Simulation summary

trigonal Mg3Se2Te (P3m1) was studied in DFT (r2SCAN), where its theoretical smallest direct gap equals 2.256 eV.